First-principles data

NiMg (Pm-3m, No. 221) by r2SCAN, from the Fermi surface => average plasma frequency ω_p 6.26 eV
Ir2Ti (Cmmm, No. 65) by r2SCAN, from the Fermi surface => average plasma frequency ω_p 5.13 eV
SnHfCu2 (P6_3/mmc, No. 194) by r2SCAN, from the Fermi surface => average plasma frequency ω_p 2.98 eV
SnRh7 (Fm-3m, No. 225) by r2SCAN, from the Fermi surface => average plasma frequency ω_p 6.71 eV
Cu3Y2Si (Pmm2, No. 25) by r2SCAN, from the Fermi surface => average plasma frequency ω_p 4.77 eV
HoTe3 (Cmcm) by r2SCAN+rVV10, from the Fermi surface => average plasma frequency ω_p 6.04 eV
Al4NiMg (Cmcm, No. 63) by r2SCAN, from the Fermi surface => average plasma frequency ω_p 5.93 eV
ScHf6N8 (Fm-3m) by r2SCAN, from the Fermi surface => average plasma frequency ω_p 5.43 eV
NdIr3Si2 (Imma) by r2SCAN, from the Fermi surface => average plasma frequency ω_p 3.49 eV
Rh4Ce4Si3 (C2/c, No. 15) by r2SCAN, from the Fermi surface => average plasma frequency ω_p 1.40 eV
E-phase NiTiSi by r2SCAN, from the Fermi surface => average plasma frequency ω_p 1.03 eV
Fe3Co3Si2 (R3m) by r2SCAN, from the Fermi surface => average plasma frequency ω_p 5.12 eV
Al5Hf2Li (Pbam, No. 55) by r2SCAN, from the Fermi surface => average plasma frequency ω_p 4.94 eV
Ir7Lu (Fm-3m, No. 225) by r2SCAN, from the Fermi surface => average plasma frequency ω_p 7.31 eV
UCr2Al20 (Fd-3m) by r2SCAN, from the Fermi surface => average plasma frequency ω_p 2.76 eV
Al4Ir3 (R-3m, No. 166) by r2SCAN, from the Fermi surface => average plasma frequency ω_p 5.21 eV
Co6Al19 (C2/m) by r2SCAN, from the Fermi surface => average plasma frequency ω_p 2.54 eV
MnFeAl4 (P4/mmm) by r2SCAN, from the Fermi surface => average plasma frequency ω_p 2.56 eV
Al5Ag5Ba2 (Amm2, No. 38) by r2SCAN, from the Fermi surface => average plasma frequency ω_p 2.71 eV
AlRh2Y2 (Immm, No. 71) by r2SCAN, from the Fermi surface => average plasma frequency ω_p 3.64 eV
Ir2MgGd2 (P4/mbm, No. 127) by r2SCAN, from the Fermi surface => average plasma frequency ω_p 2.34 eV
ZrCr2Al20 (Fd-3m) by r2SCAN, from the Fermi surface => average plasma frequency ω_p 2.90 eV
Ni7Ge (Fm-3m, No. 225) by r2SCAN, from the Fermi surface => average plasma frequency ω_p 3.91 eV
Al7Zn5 (P-3m1, No. 164) by r2SCAN, from the Fermi surface => average plasma frequency ω_p 8.71 eV
CoFeCe (Imma, No. 74) by r2SCAN, from the Fermi surface => average plasma frequency ω_p 2.93 eV
gamma AlTi by r2SCAN, from the Fermi surface => average plasma frequency ω_p 4.24 eV
Ga3Co4Ge (Im-3m, No. 229) by r2SCAN, from the Fermi surface => average plasma frequency ω_p 4.57 eV
Ni4ZnGa3 (R3) by r2SCAN, from the Fermi surface => average plasma frequency ω_p 4.58 eV
NiFe3Si (P2_13, No. 198) by r2SCAN, from the Fermi surface => average plasma frequency ω_p 2.76 eV
AlCu3Ni4 (I4/mmm, No. 139) by r2SCAN, from the Fermi surface => average plasma frequency ω_p 4.43 eV
Co2Fe (I4/mmm, No. 139) by r2SCAN, from the Fermi surface => average plasma frequency ω_p 7.16 eV
Ga2Co3 (P4/mmm, No. 123) by r2SCAN, from the Fermi surface => average plasma frequency ω_p 4.29 eV